Relaxed structures from a DFT study of a vacancy of O in LaAlO3 (R-3c)

They can include metastable forms and reference structures, such as a clean host or a free molecule. Learned potentials proposed many of the starting structures, and made any amorphous part.

A periodic cell (Al32La32O95, charge +2), relaxed in HSE06:
159
Lattice="0 0 -13.1112 0 -12.3987 4.3704 -10.7376 6.1994 4.3704" pbc="T T T"
O -1.21 -2.092 -9.956
O -2.735 0.019 -9.994
La -2.677 -4.709 -9.811
O -0.173 -4.642 -9.842
O -3.959 -2.501 -9.804
La -5.395 0.021 -9.823
O -6.622 2.187 -9.826
Al -5.383 -3.114 -8.726
O -1.421 -8.675 -7.656
O -2.506 -6.201 -7.65
O -1.454 -3.695 -7.699
O -6.783 0.618 -7.667
O -1.433 0.611 -7.656
O -4.097 0.873 -7.712
O -4.127 -4.048 -7.64
O -5.189 -1.567 -7.633
La -2.686 -1.545 -7.591
O -7.898 3.099 -7.647
La -5.364 3.093 -7.64
O -9.614 5.262 -7.604
Al -2.688 -4.648 -6.56
Al -10.736 -0.008 -6.553
Al -5.366 -0.011 -6.565
Al 0 -0.001 -6.552
Al -0.012 -9.307 -6.543
Al -8.066 4.643 -6.548
O -3.935 -9.927 -5.465
O -5.536 -7.747 -5.473
O -0.16 -7.734 -5.476
O -6.609 -5.263 -5.471
O -1.248 -5.259 -5.476
O -8.232 -3.099 -5.476
La -5.373 -3.104 -5.469
O -2.856 -3.087 -5.479
O -6.627 -0.917 -5.46
O -1.253 -0.927 -5.461
O -3.93 -0.613 -5.466
La -8.045 1.539 -5.455
O -5.528 1.554 -5.492
O -1.25 -10.174 -5.424
La -2.678 -7.739 -5.446
O -3.924 -5.577 -5.446
O -9.324 -0.634 -5.446
O -9.282 3.711 -5.441
Al -10.597 -6.152 -4.469
Al -2.666 -10.841 -4.382
Al -5.374 -6.197 -4.373
Al -8.057 -1.562 -4.375
Al -2.684 -1.55 -4.375
Al -10.727 3.105 -4.384
O -2.523 -9.309 -3.256
La -0.002 -9.28 -3.266
O -4.131 -7.132 -3.272
O -6.851 -6.825 -3.308
O -1.425 -6.834 -3.278
O -5.212 -4.659 -3.269
La -2.686 -4.663 -3.283
La -8.025 -4.63 -3.256
O -6.801 -2.482 -3.278
O -1.431 -2.476 -3.27
O -9.493 -2.242 -3.297
O -4.114 -2.176 -3.28
La -10.725 -0.01 -3.268
O -7.895 -0.019 -3.267
La -5.386 0.011 -3.29
O -2.501 -0.006 -3.268
La -0.004 0.003 -3.334
O -9.493 2.164 -3.271
O -4.103 2.178 -3.297
O -6.796 2.465 -3.283
O -10.566 4.649 -3.283
La -8.042 4.644 -3.273
O -10.673 -4.77 -3.22
Al -2.693 -7.753 -2.176
Al -5.375 -3.106 -2.189
Al -0.011 -3.107 -2.172
Al -8.063 1.545 -2.18
Al -2.701 1.538 -2.174
La -2.747 -1.57 -1.182
O -0.186 -10.851 -1.093
La -2.691 -10.838 -1.092
O -3.939 -8.673 -1.09
O -6.613 -8.369 -1.103
O -1.263 -8.383 -1.067
O -8.215 -6.198 -1.095
La -5.365 -6.206 -1.092
O -2.865 -6.205 -1.085
O -1.255 -4.053 -1.11
O -6.626 -4.018 -1.09
O -9.308 -3.736 -1.099
O -3.944 -3.733 -1.093
O -5.53 -1.554 -1.09
La -8.055 -1.547 -1.093
O -9.307 0.625 -1.09
O -3.983 0.647 -1.126
O -6.641 0.923 -1.083
La -10.732 3.091 -1.092
O -8.241 3.103 -1.083
La -5.381 3.1 -1.11
La -10.69 -6.156 -1.004
O -0.267 -1.547 -0.972
Al -5.362 -9.294 -0.01
Al -8.045 -4.648 0.004
Al -2.673 -4.642 -0.008
Al -10.729 0.006 -0.005
Al -5.357 0.006 -0.013
O -3.959 -0.894 1.037
O -1.397 -9.966 1.15
La -2.682 -7.758 1.085
O -5.184 -7.739 1.089
O -6.785 -5.567 1.086
O -1.423 -5.561 1.095
O -9.484 -5.277 1.09
O -4.09 -5.23 1.117
O -7.876 -3.102 1.095
La -5.401 -3.114 1.071
O -2.437 -2.993 1.05
O -9.462 -0.924 1.085
O -6.738 -0.651 1.106
La -8.052 1.534 1.083
O -5.202 1.54 1.103
O -10.553 1.552 1.088
O -6.803 3.717 1.097
O -9.499 4.059 1.138
Al -5.368 -6.194 2.188
Al -8.041 -1.553 2.19
Al -5.371 3.1 2.187
Al -2.796 -1.649 2.285
O -2.854 -9.303 3.276
La -0.005 -9.267 3.267
O -6.628 -7.137 3.266
O -1.264 -7.118 3.276
O -9.318 -6.819 3.291
O -3.942 -6.827 3.284
O -5.557 -4.655 3.283
La -8.048 -4.649 3.284
O -9.311 -2.467 3.281
O -6.619 -2.168 3.287
La -10.733 -0.012 3.27
O -8.209 0.01 3.258
O -9.312 2.48 3.284
La -8.006 4.613 3.256
O -1.33 -11.568 3.434
Al -8.053 -7.746 4.375
Al -2.684 -7.747 4.369
Al -10.731 -3.108 4.38
Al -8.048 1.544 4.367
La -2.744 -10.747 5.462
O -4.097 -8.408 5.46
O -7.857 -6.201 5.458
La -5.368 -6.202 5.463
O -9.475 -4.041 5.451
O -6.803 -3.72 5.46
O -10.57 -1.568 5.484
La -8.053 -1.551 5.463
O -9.463 0.888 5.46
La -10.695 3.024 5.463
Al -8.035 -4.644 6.54
O -9.274 -5.57 7.625

A periodic cell (Al32La32O95, charge +1, net moment 1 μB), relaxed in HSE06:
159
Lattice="0 0 -13.1112 0 -12.3987 4.3704 -10.7376 6.1994 4.3704" pbc="T T T"
O -1.222 -2.157 -9.928
O -2.801 -0.024 -9.862
O -0.167 -4.671 -9.799
O -3.934 -2.525 -9.818
O -6.608 2.152 -9.833
O -2.519 -6.173 -7.688
O -1.46 -3.681 -7.672
O -5.202 -1.527 -7.683
O -4.124 0.934 -7.675
O -7.899 3.131 -7.69
O -1.449 -8.659 -7.612
O -4.142 -4.013 -7.603
La -2.688 -1.541 -7.618
O -6.811 0.648 -7.618
O -1.452 0.641 -7.614
O -9.564 5.297 -7.592
Al -0.007 -9.302 -6.551
Al -2.687 -4.648 -6.557
Al -5.369 -0.003 -6.56
Al -0.002 0.001 -6.557
Al -8.06 4.649 -6.553
O -1.237 -10.238 -5.45
O -3.917 -9.95 -5.505
La -2.682 -7.751 -5.458
O -3.914 -5.605 -5.453
O -6.596 -5.291 -5.509
O -1.233 -5.287 -5.508
La -5.369 -3.104 -5.466
O -6.611 -0.951 -5.464
O -1.24 -0.953 -5.463
O -9.298 -0.65 -5.496
O -3.919 -0.641 -5.501
La -8.049 1.543 -5.46
La -2.687 1.552 -5.463
O -9.285 3.692 -5.457
O -5.529 -7.778 -5.426
O -0.161 -7.77 -5.429
O -8.221 -3.129 -5.427
O -2.848 -3.119 -5.431
O -5.528 1.526 -5.437
Al -2.678 -10.845 -4.376
Al -5.371 -6.197 -4.372
Al -8.056 -1.554 -4.373
Al -2.686 -1.548 -4.37
Al -10.735 3.103 -4.377
La -5.369 -9.298 -3.273
O -2.526 -9.274 -3.31
La -0.004 -9.285 -3.273
O -6.841 -6.792 -3.292
O -1.446 -6.796 -3.278
O -10.621 -4.674 -3.298
La -8.039 -4.631 -3.266
O -5.214 -4.623 -3.314
La -2.689 -4.65 -3.281
O -9.508 -2.172 -3.288
O -4.13 -2.143 -3.276
La -10.734 0.001 -3.273
O -7.898 0.021 -3.313
La -5.38 0.01 -3.284
O -2.515 0.027 -3.312
O -6.815 2.502 -3.28
O -10.578 4.677 -3.32
O -4.143 -7.103 -3.234
O -6.819 -2.452 -3.238
O -1.448 -2.45 -3.236
O -9.508 2.194 -3.238
O -4.13 2.199 -3.246
Al -2.689 -7.749 -2.182
Al -5.371 -3.1 -2.186
Al -0.006 -3.101 -2.179
Al -8.059 1.55 -2.184
Al -2.692 1.545 -2.181
O -0.171 -10.876 -1.056
O -3.924 -8.703 -1.092
O -6.603 -8.393 -1.137
O -1.242 -8.399 -1.121
La -10.718 -6.184 -1.06
O -8.214 -6.226 -1.056
La -5.366 -6.205 -1.093
O -6.61 -4.051 -1.092
O -1.24 -4.062 -1.098
O -9.291 -3.751 -1.138
O -3.924 -3.749 -1.13
La -2.709 -1.56 -1.126
La -8.054 -1.55 -1.093
O -9.292 0.596 -1.092
O -3.938 0.601 -1.105
O -6.613 0.903 -1.128
La -10.735 3.093 -1.093
La -5.37 3.096 -1.098
O -2.852 -6.228 -1.049
O -5.529 -1.579 -1.049
O -0.206 -1.571 -0.999
O -8.227 3.074 -1.049
Al -5.368 -9.296 -0.004
Al -8.053 -4.649 0
Al -2.682 -4.645 -0.003
Al -10.736 0.004 -0.002
Al -5.365 0.004 -0.006
O -5.201 -7.714 1.049
O -2.491 -3.018 1.036
La -0.007 -12.392 1.061
O -1.433 -9.911 1.117
La -8.052 -7.746 1.094
La -2.687 -7.749 1.087
O -6.813 -5.546 1.128
O -1.449 -5.543 1.134
O -9.503 -5.245 1.089
O -4.122 -5.222 1.105
O -7.891 -3.071 1.052
La -5.393 -3.104 1.08
O -9.494 -0.9 1.128
O -4.066 -0.889 1.113
O -6.789 -0.603 1.1
La -8.057 1.547 1.087
O -10.571 1.581 1.052
O -5.201 1.573 1.056
O -6.819 3.743 1.132
O -9.506 4.072 1.115
Al -5.371 -6.197 2.186
Al -0.001 -6.2 2.186
Al -8.05 -1.55 2.187
Al -5.365 3.098 2.183
Al -2.759 -1.615 2.251
O -3.922 -6.85 3.24
O -9.297 -6.843 3.245
O -6.603 -2.194 3.24
O -9.293 2.458 3.242
O -1.264 -11.535 3.305
O -2.847 -9.332 3.318
La -0.004 -9.284 3.272
O -6.611 -7.162 3.268
O -1.244 -7.151 3.278
La -8.05 -4.652 3.28
O -5.542 -4.683 3.323
La -2.68 -4.691 3.291
O -9.294 -2.5 3.279
La -10.735 -0.008 3.274
O -8.211 -0.022 3.309
La -5.381 0.01 3.282
La -8.021 4.625 3.264
Al -2.686 -7.754 4.372
Al -8.054 -7.747 4.371
Al -10.736 -3.101 4.374
Al -5.378 -3.107 4.378
Al -8.054 1.55 4.369
O -7.878 -6.17 5.417
O -10.579 -1.528 5.433
La -2.7 -10.823 5.462
O -4.127 -8.353 5.462
La -5.371 -6.197 5.463
O -9.501 -4.009 5.498
O -6.82 -3.688 5.462
La -8.058 -1.543 5.463
O -9.492 0.94 5.462
La -10.725 3.076 5.462
Al -8.044 -4.645 6.547
O -9.268 -5.605 7.633
Al -10.645 -6.168 8.674

A periodic cell (Al32La32O95), relaxed in HSE06:
159
Lattice="0 0 -13.1112 0 -12.3987 4.3704 -10.7376 6.1994 4.3704" pbc="T T T"
O -1.24 -2.204 -9.879
O -0.173 -4.685 -9.785
O -2.824 -0.025 -9.814
La -0.007 -0.008 -9.847
O -2.51 -6.166 -7.696
O -5.195 -1.519 -7.693
O -4.125 0.954 -7.654
O -7.88 3.134 -7.696
O -1.449 -8.652 -7.609
O -4.136 -8.323 -7.64
La -0.002 -6.196 -7.649
O -4.128 -4.001 -7.616
O -6.812 -3.689 -7.64
O -1.442 -3.685 -7.64
La -2.681 -1.544 -7.644
O -6.813 0.647 -7.614
O -1.447 0.649 -7.609
O -9.493 0.956 -7.64
O -9.498 5.305 -7.609
Al -0.006 -9.297 -6.55
Al -2.685 -4.649 -6.557
Al -5.368 -0.002 -6.559
Al -8.051 4.648 -6.552
O -1.239 -10.248 -5.461
O -3.921 -9.948 -5.502
La -2.683 -7.755 -5.466
O -3.928 -5.611 -5.475
O -6.612 -5.298 -5.498
O -1.241 -5.296 -5.498
La -5.367 -3.105 -5.463
O -6.609 -0.963 -5.471
O -1.24 -0.964 -5.472
O -9.293 -0.649 -5.498
O -3.92 -0.645 -5.505
La -8.053 1.543 -5.467
La -2.684 1.546 -5.464
O -9.295 3.687 -5.473
O -5.543 -7.783 -5.416
O -0.169 -7.777 -5.419
O -8.228 -3.132 -5.419
O -2.856 -3.13 -5.421
O -5.538 1.518 -5.424
Al -2.678 -10.843 -4.372
Al -5.37 -6.2 -4.371
Al 0 -6.199 -4.37
Al -8.056 -1.553 -4.371
Al -2.686 -1.55 -4.369
Al -10.734 3.097 -4.37
Al -5.37 3.1 -4.372
La -5.369 -9.295 -3.28
O -2.516 -9.267 -3.319
La -0.001 -9.294 -3.276
O -6.813 -6.786 -3.267
O -1.441 -6.789 -3.267
O -10.596 -4.634 -3.312
La -8.057 -4.646 -3.271
O -5.199 -4.618 -3.324
La -2.687 -4.644 -3.277
O -9.503 -2.149 -3.274
O -4.138 -2.138 -3.282
O -7.885 0.028 -3.322
La -5.372 0.004 -3.281
O -2.513 0.034 -3.326
La -0.006 0.001 -3.284
O -6.812 2.509 -3.272
O -10.568 4.681 -3.325
O -4.13 -7.101 -3.243
O -6.82 -2.455 -3.239
O -1.445 -2.451 -3.24
O -9.498 2.197 -3.242
O -4.129 2.2 -3.246
Al 0.001 -12.397 -2.187
Al -2.685 -7.749 -2.185
Al -5.368 -3.099 -2.187
Al 0 -3.104 -2.187
Al -8.054 1.55 -2.186
Al -2.693 1.547 -2.185
O -3.927 -8.709 -1.102
O -6.608 -8.398 -1.129
O -1.241 -8.399 -1.124
La -5.367 -6.204 -1.093
O -6.61 -4.063 -1.102
O -1.241 -4.062 -1.1
O -3.924 -3.751 -1.132
O -9.292 -3.749 -1.132
La -8.052 -1.554 -1.093
La -2.676 -1.548 -1.08
O -9.296 0.59 -1.102
O -3.938 0.592 -1.113
O -6.613 0.901 -1.129
La -10.735 3.094 -1.093
La -5.366 3.094 -1.091
O -0.176 -10.883 -1.044
O -8.223 -6.232 -1.045
O -2.855 -6.232 -1.049
O -5.54 -1.583 -1.045
O -0.165 -1.584 -1.041
O -8.225 3.069 -1.05
Al 0.001 -9.301 0.003
Al -8.055 -4.651 0.001
Al -2.686 -4.653 -0.004
Al -5.368 0.005 -0.006
Al -8.054 4.649 0
O -5.199 -7.718 1.048
O -7.877 -3.065 1.044
O -2.521 -3.066 1.045
O -10.567 1.58 1.048
O -5.195 1.584 1.044
O -1.438 -9.893 1.114
La -8.056 -7.744 1.091
La -2.687 -7.747 1.094
O -6.813 -5.551 1.13
O -1.449 -5.552 1.131
O -9.491 -5.229 1.113
O -4.129 -5.237 1.098
La -5.37 -3.095 1.085
La -0.013 -3.076 1.092
O -9.494 -0.901 1.127
O -4.103 -0.886 1.119
O -6.8 -0.588 1.105
La -2.672 1.53 1.092
La -8.054 1.553 1.092
O -6.818 3.745 1.131
O -9.499 4.061 1.1
Al -5.369 -6.199 2.185
Al 0.001 -6.199 2.184
Al -2.69 -1.563 2.191
Al -8.05 -1.55 2.185
O -9.294 -6.847 3.243
O -3.921 -6.847 3.238
O -6.606 -2.195 3.242
O -9.289 2.45 3.236
O -1.26 -11.521 3.265
O -2.856 -9.335 3.324
La -0.006 -9.306 3.281
O -6.609 -7.159 3.272
O -1.241 -7.166 3.269
La -8.051 -4.654 3.277
O -5.538 -4.678 3.32
La -2.681 -4.659 3.278
O -9.294 -2.513 3.268
O -3.927 -2.503 3.267
La -10.734 -0.004 3.281
O -8.224 -0.032 3.321
La -5.362 0.001 3.274
O -6.607 2.135 3.268
La -8.049 4.641 3.276
Al -2.687 -7.753 4.373
Al -5.369 -3.098 4.37
Al -8.055 1.549 4.37
O -7.884 -6.169 5.422
O -10.566 -1.52 5.419
La -5.373 -6.191 5.463
O -9.499 -4.004 5.499
La -8.056 -1.545 5.463
Al -5.365 -9.299 6.552
Al -8.055 -4.648 6.555
O -9.302 -5.606 7.641
Al -10.724 -6.202 8.733
